Compound & Functional & Remark & Energy change on swapping places with a surface atom [eV] \\
\hline
a single Mo adatom on one layer of pseudomorphic Co on Cu(100) & PBEsol & the adatom is metastable, as it's lower once it enters or rearranges the surface; the added element's arrangement is assumed & -0.064 \\